an N vacancy near the interface of Si3N4 on the polar faces of Al0.25Ga0.75N, 1.5 Å into the amorphous Si3N4 from interface 1, the metal face, (0001), of Al0.25Ga0.75N against Si3N4, at a site bonded to 1 Ga + 2 Si by HISS (remark: one site in one model; shallow levels aren't counted; the defect moves or rebonds away from this site) -> stable defect charge at E_F − E_V = 0, with E_V that of Al₀.₂₅Ga₀.₇₅N 1 e, charge state with the lowest formation energy for E_F at the CBM of Al₀.₂₅Ga₀.₇₅N -1 e
N-on-O substitution near the SiO₂/polar Al₀.₂₅Ga₀.₇₅N interfaces, 5.6 Å into the amorphous SiO2 from interface 1, the metal face, (0001), of Al0.25Ga0.75N against SiO2, at a site bonded to 2 Si by TASK (remark: one site in one model; shallow levels aren't counted) -> stable defect charge at E_F − E_V = 0, with E_V that of Al₀.₂₅Ga₀.₇₅N 1 e, charge state with the lowest formation energy for E_F at the CBM of Al₀.₂₅Ga₀.₇₅N -1 e